When KCeBr4 in C2/m, monoclinic is calculated with r²SCAN+rVV10, the magnetization is 0.053 T. When aluminum monophosphide in P42/mnm, tetragonal is calculated with r2SCAN, the C11 is 109 GPa, the C12 is 67.5 GPa, the C13 is 56.3 GPa, the C33 is 172 GPa, the C44 is 39.5 GPa and the C66 is 32.5 GPa. We ran HSE06 on ZnRh2Se4 in Fd-3m, cubic and found that its calculated energy band gap is 1.3 eV. When Zr12CuAl3 in P4/mmm, tetragonal is calculated with r2SCAN, the ⟨q_Bader⟩(Zr) is 0.44 e, the ⟨q_Bader⟩(Cu) is -1.50 e and the ⟨q_Bader⟩(Al) is -1.27 e. When Sr2Pd4Ge3P in P-4m2, tetragonal is calculated with r2SCAN, the palladium 4d occupation number per atom is 9.3, the Pd 4d-band center vs. EF (occupied states) is -3.60 eV, the germanium 4s occupation number per atom is 1.6, the Ge 4s-band center vs. EF (occupied states) is -8.71 eV, the germanium 4p occupation number per atom is 3.0 and the Ge 4p-band center vs. EF (occupied states) is -3.06 eV. We ran r²SCAN+rVV10 on Ba3Ga3As5 in R-3c, rhombohedral and found that its ⟨q_Bader⟩(Ba) is 1.38 e, its ⟨q_Bader⟩(Ga) is 0.62 e and its ⟨q_Bader⟩(As) is -1.20 e. We ran r2SCAN on Ag2RhF8 in C2/m, monoclinic and found that its C46 is -1.5 GPa. When CaMo2O4 in Pnma, orthorhombic is calculated with r²SCAN+U, the largest sphere-integrated spin magnetisation is 1.67 Bohr magnetons and the energy of the most stable non-altermagnetic spin configuration with respect to the most stable altermagnetic one is -78 meV per magnetic atom.